Task: estimate the HSE12s result for orthorhombic Co6Fe5Si (space group #71).
Answer: DOS near EF (about ±0.4 eV) 0.123 states/eV per atom, near-EF spin polarization 58.28 % and maximum spin magnetic moment on a single atom 3.436 μ_B

Q: What does DFT-HSE06 give for Ba8Bi5Te (space group I-4)?
A: The DOS near EF (about ±0.4 eV) is 0.612 states/eV per atom.

Task: estimate the DFT-r2SCAN result for the V_Pd^0 defect (4-fold site) in orthorhombic In4AgPd3Ba2 (space group #21) (supercell size: 30 atoms).
Answer: DOS near EF (about ±0.4 eV) 0.585 states/eV per atom

Q: What does BEEF-vdW give for orthorhombic Al3Co (space group #63)?
A: The DOS near EF (about ±0.4 eV) is 0.315 states/eV per atom.

Q: What does DFT-HSE06 give for the V_Al^0 defect in trigonal Al2Zn2MgBa (space group #164) (supercell size: 24 atoms)?
A: The DOS near EF (about ±0.4 eV) is 0.400 states/eV per atom.

Q: What does DFT-PBEsol give for W2Ru3Co3 (space group P-6m2)?
A: The DOS near EF (about ±0.4 eV) is 0.931 states/eV per atom.

Q: What does DFT-PBEsol give for the Zn_Co defect in rhombohedral Co2IrSc4 (space group #166) (1 out of 8)?
A: The DOS near EF (about ±0.4 eV) is 0.585 states/eV per atom.

Q: What does DFT-PBEsol give for Cu substituting for Ni (9-fold site) in Hf2TiPt2Ni2As4 (space group Pm) (1 in 6)?
A: The DOS near EF (about ±0.4 eV) is 0.381 states/eV per atom.

Q: What does vdW-DF3-opt2 give for Ta3Ru (space group Pm-3n)?
A: The DOS near EF (about ±0.4 eV) is 0.643 states/eV per atom.

Task: estimate the OFR2 result for the Ta_Ti defect in L12 Co3Ti (space group #221) (1 out of 8).
Answer: DOS near EF (about ±0.4 eV) 1.025 states/eV per atom, near-EF spin polarization -64.05 %, total magnetization of the cell 20.98 μ_B and maximum spin magnetic moment on a single atom 1.147 μ_B

Task: estimate the DFT-r2SCAN result for the V_Zr^0 defect in tetragonal ordered Zr0.2Ti0.8Fe (space group #123) (supercell size: 40 atoms).
Answer: DOS near EF (about ±0.4 eV) 0.387 states/eV per atom

Task: estimate the DFT-PBEsol result for the V_Cu^0 defect in rhombohedral Cu3Au2 (space group #166) (supercell size: 35 atoms).
Answer: DOS near EF (about ±0.4 eV) 0.301 states/eV per atom